monoclinic ZrO<sub>2</sub>(-111) hydroxylated to 4.5 bridged OH groups/nm², F atom (bonded to Zr of the surface; F-surface Zr 2.20 Å) of reacted NF3 (split into NO (with O from the slab, with no bond to the surface) and 3 × F (on Zr)), adsorbate coverage of 0.75 per nm² / r2SCAN on r2SCAN+rVV10 geometries (remark: other products may be lower; less sure, as electrons probably drifted into a level that the hole pulls down) / final-state Bader charge of F, including the core-hole charge 0.00 e / adsorbate's uptake of Bader electrons in response to core ionisation (overstates the charge transfer) 0.39
(101) face of alpha-cristobalite SiO<sub>2</sub> carrying 4.9 hydroxyls per square nanometre as single silanols, F atom (in F4P; bonded to P; F-P 1.60 Å; one of 2 alike) of reacted PF5 (split into F4HOP (with OH from the slab, with no bond to the surface) and F (on Si)), adsorbate coverage of 0.61 per nm² / r2SCAN on r2SCAN+rVV10 geometries (remark: other products may be lower) / Bader atomic charge q(F) in the electronic ground state -0.80 e / final-state Bader charge of F, including the core-hole charge 0.01 e / adsorbate's uptake of Bader electrons in response to core ionisation (overstates the charge transfer) 0.11
amorphous InGaZnO<sub>4</sub> surface at a coverage of 6.9 OH per nm², F atom (bonded to In of the surface; F-surface In 2.09 Å) of reacted ClF3 (split into ClF2O (with O from the slab, on In) and F (on In)), adsorbate coverage of 0.86 per nm² / r2SCAN on r2SCAN+rVV10 geometries (remark: one small patch, and a learned potential made the glass; the surface is metastable, as it has a lower form; other products may be lower) / Bader atomic charge q(F) in the electronic ground state -0.78 e / final-state Bader charge of F, including the core-hole charge -0.02 e / adsorbate's uptake of Bader electrons in response to core ionisation (overstates the charge transfer) 0.28
bare RuAl (110) substrate, F atom (bonded to Ti, and to Ru of the surface) of intact adsorbed TiF4, adsorbate coverage of 1.00 per nm² / r2SCAN on r2SCAN+rVV10 geometries / Bader atomic charge q(F) in the electronic ground state -0.67 e / final-state Bader charge of F, including the core-hole charge -0.02 e / adsorbate's uptake of Bader electrons in response to core ionisation (overstates the charge transfer) 0.54
wurtzite ZnO (P6<sub>3</sub>mc), defect pair of substitutional fluorine on the oxygen site and a vacant oxygen site (FO–VO), charge +1, atom: F with 4 Zn at 2.14 to 2.32 Å, part of the defect / DFT (r2SCAN) / ground-state q<sub>Bader</sub>(F) -0.80 e
4H-SiC (P63mc), F on C's site, 4H polytype, charge +3, on the C site with 4 Si at 1.88 to 1.90 Å, atom: F with 4 Si at 1.88 to 2.33 Å, part of the defect / DFT (r2SCAN) / ground-state q<sub>Bader</sub>(F) -0.92 e
surface-hydroxylated anatase TiO<sub>2</sub>(001) (4.7 OH_t/nm²), F atom (in F5Mo; bonded to Mo; one of 3 alike) of reacted MoF6 (split into F5MoO (with O from the slab, on Ti) and F (on Ti)), adsorbate coverage of 0.78 per nm² / r2SCAN on r2SCAN+rVV10 geometries (remark: the real surface's full reconstruction is left out; other products may be lower; less sure, as electrons probably drifted into a level that the hole pulls down) / final-state Bader charge of F, including the core-hole charge 0.06 e / adsorbate's uptake of Bader electrons in response to core ionisation (overstates the charge transfer) 0.25
alpha-GaN, defect pair of substitutional aluminum on the gallium site and substitutional fluorine on the nitrogen site (AlGa–FN), charge +2, atom: F with 1 Al at 1.88 Å and 3 Ga at 2.31 to 2.41 Å, part of the defect / DFT (r2SCAN) / ground-state q<sub>Bader</sub>(F) -0.89 e
IrAl (Pm-3m), fluorine trapped by the aluminum vacancy, F with 8 Ir and 6 Al neighbors / DFT (r2SCAN) (remark: the real crystal is probably full of vacancies, unlike this ideal one) / Bader charge on F -0.73 e / Bader atomic volume of fluorine 9.2 Å^3
Si<sub>0.5</sub>Ge<sub>0.5</sub>(100)(2×1) surface with one hydrogen atom bonded to each end of every dimer, F atom (in C2H2F3O2; bonded to C; one of 3 alike) of reacted CF3COOH (turned into C2H2F3O2 (with H from the slab, on Si)), adsorbate coverage of 0.82 per nm² / r2SCAN on r2SCAN+rVV10 geometries (remark: one random arrangement of the alloy; other products may be lower) / Bader atomic charge q(F) in the electronic ground state -0.66 e / final-state Bader charge of F, including the core-hole charge 0.08 e / adsorbate's uptake of Bader electrons in response to core ionisation (overstates the charge transfer) 0.10 / max–min spread in initial-state F 1s chemical shifts among like atoms 0.06 eV
Si(100)-(2×1) with one OH and one H coadsorbed on each dimer in a non-alternating arrangement along the row, F atom (bonded to Si of the surface) of reacted NF3 (split into N (on Si) and 3 × F (on Si)), adsorbate coverage of 0.85 per nm² / r2SCAN on r2SCAN+rVV10 geometries (remark: other products may be lower) / Bader atomic charge q(F) in the electronic ground state -0.85 e / final-state Bader charge of F, including the core-hole charge -0.04 e / adsorbate's uptake of Bader electrons in response to core ionisation (overstates the charge transfer) 0.20
gaseous chlorine trifluoride (ClF3), F atom (bonded to Cl; F-Cl 1.71 Å; one of 2 alike), in the isolated-molecule limit / r2SCAN on r2SCAN+rVV10 geometries / Bader atomic charge q(F) in the electronic ground state -0.47 e / final-state Bader charge of F, including the core-hole charge 0.11 e
TiSi (Pnma), fluorine interstitial (F<sub>i</sub>), most stable position, F coordination: 4 Ti + 4 Si / DFT (r2SCAN) / Bader charge on F -0.89 e / Bader atomic volume of fluorine 8.3 Å^3
bare (0001) β-Si<sub>3</sub>N<sub>4</sub>, F atom (in F4W; bonded to W; one of 3 alike) of reacted WF6 (split into F4W (on N and Si) and 2 × F (on Si)), adsorbate coverage of 0.67 per nm² / r2SCAN on r2SCAN+rVV10 geometries (remark: the surface is metastable, as it has a lower form; other products may be lower; less sure, as electrons probably drifted into a level that the hole pulls down) / final-state Bader charge of F, including the core-hole charge 0.06 e / adsorbate's uptake of Bader electrons in response to core ionisation (overstates the charge transfer) 0.41
Ti<sub>2</sub>N (P4<sub>2</sub>/mnm), fluorine interstitial (F<sub>i</sub>), most stable position, F coordination: 6 Ti + 2 N / DFT (r2SCAN) / Bader charge on F -0.87 e / Bader atomic volume of fluorine 9.0 Å^3
CuAl2 (I4/mcm), F trapped at a vacancy of Cu, F next to 2 Al / DFT (r2SCAN) / Bader charge on F -1.03 e / Bader atomic volume of fluorine 10.8 Å^3
gaseous tungsten hexafluoride (WF6), F atom (bonded to W; one of 6 alike), in the isolated-molecule limit / r2SCAN on r2SCAN+rVV10 geometries / Bader atomic charge q(F) in the electronic ground state -0.57 e / final-state Bader charge of F, including the core-hole charge 0.07 e
monoclinic HfO<sub>2</sub>(-111) hydroxylated to 2.3 bridged and 2.3 terminal OH groups/nm², F atom (in F5W; bonded to W, and to Hf of the surface; F-W 2.11 Å, F-surface Hf 2.09 Å) of the adsorbed product of the step O-H* + WF6 → O-WF5* + HF, adsorbate coverage of 0.76 per nm² / r2SCAN on r2SCAN+rVV10 geometries (remark: the product may have lower forms) / Bader atomic charge q(F) in the electronic ground state -0.72 e / final-state Bader charge of F, including the core-hole charge -0.02 e / adsorbate's uptake of Bader electrons in response to core ionisation (overstates the charge transfer) 0.23
bare InP(110), F atom (bonded to In of the surface) of reacted XeF2 (split into Xe (with no bond to the surface), F (on P) and F (on In)), coverage 0.68 per nm² / r2SCAN on r2SCAN+rVV10 geometries (remark: other products may be lower) / Bader atomic charge q(F) in the electronic ground state -0.75 e / final-state Bader charge of F, including the core-hole charge 0.00 e / adsorbate's uptake of Bader electrons in response to core ionisation (overstates the charge transfer) 0.24
pristine W(110), F atom (bonded to Hf, and to W of the surface; one of 3 alike) of intact adsorbed HfF4, adsorbate coverage of 0.88 per nm² / r2SCAN on r2SCAN+rVV10 geometries / Bader atomic charge q(F) in the electronic ground state -0.75 e / final-state Bader charge of F, including the core-hole charge -0.05 e / adsorbate's uptake of Bader electrons in response to core ionisation (overstates the charge transfer) 0.53 / max–min spread in initial-state F 1s chemical shifts among like atoms 0.09 eV
bare TiN (100) substrate, F atom (in C2F3O2; bonded to C; one of 3 alike) of reacted CF3COOH (split into C2F3O2 (on Ti) and H (on N)), adsorbate coverage of 0.86 per nm² / r2SCAN on r2SCAN+rVV10 geometries (remark: other products may be lower; the hole is probably overscreened in this small cell; a charge-transfer final state, so the main line may lie higher) / final-state Bader charge of F, including the core-hole charge 0.02 e / adsorbate's uptake of Bader electrons in response to core ionisation (overstates the charge transfer) 0.67
bixbyite In<sub>2</sub>O<sub>3</sub> (Ia-3), defect pair of substitutional germanium on the indium site and the fluorine interstitial (Ge<sub>In</sub>–F<sub>i</sub>), charge 0, on the In site with 6 O at 2.18 Å, atom: F with 4 In at 2.17 to 2.68 Å and 6 O at 2.43 to 2.71 Å, part of the defect / DFT (r2SCAN) / ground-state q<sub>Bader</sub>(F) -0.80 e
pristine Ru(0001), F atom (bonded to 3 Ru of the surface) of the adsorbed product of the step WF6 → WF5* + F*, adsorbate coverage of 0.99 per nm² / r2SCAN on r2SCAN+rVV10 geometries (remark: the product may have lower forms) / Bader atomic charge q(F) in the electronic ground state -0.65 e / final-state Bader charge of F, including the core-hole charge -0.04 e / adsorbate's uptake of Bader electrons in response to core ionisation (overstates the charge transfer) 0.45
pristine Mo(110), F atom (bonded to 3 Mo of the surface; one of 2 alike) of reacted hexafluorobutadiene (split into C4F4 (on Mo) and 2 × F (on Mo)), adsorbate coverage of 0.89 per nm² / r2SCAN on r2SCAN+rVV10 geometries (remark: other products may be lower) / Bader atomic charge q(F) in the electronic ground state -0.72 e / final-state Bader charge of F, including the core-hole charge -0.07 e / adsorbate's uptake of Bader electrons in response to core ionisation (overstates the charge transfer) 0.43